When LaCuSb₂ in P4/nmm (crystal structure from r2SCAN) is calculated with r2SCAN + Boltzmann transport with a constant mean free path (remark: not checked against measurements; without dispersion, so weakly bound layers or chains may lie too far apart), the orbital magnetoresistance with the field perpendicular to the current (three-axis average, field × mean free path = 100 T nm) is 1.9 %, the orbital magnetoresistance with the field perpendicular to the current (three-axis average, field × mean free path = 1000 T nm) is 63 %, the longitudinal orbital magnetoresistance Δρ/ρ at Bℓ = 100 T nm, averaged over three axes is 1.1 % and the longitudinal orbital magnetoresistance Δρ/ρ at Bℓ = 1000 T nm, averaged over three axes is 21 %. We ran LAK + Boltzmann transport with a constant mean free path on La4RuCd in F-43m (r2SCAN structure) (remark: not checked against measurements) and found that its orbital magnetoresistance with the field perpendicular to the current (three-axis average, field × mean free path = 100 T nm) is 6.6 %, its orbital magnetoresistance with the field perpendicular to the current (three-axis average, field × mean free path = 1000 T nm) is 140 %, its longitudinal orbital magnetoresistance Δρ/ρ at Bℓ = 100 T nm, averaged over three axes is 3.2 % and its longitudinal orbital magnetoresistance Δρ/ρ at Bℓ = 1000 T nm, averaged over three axes is 34 %.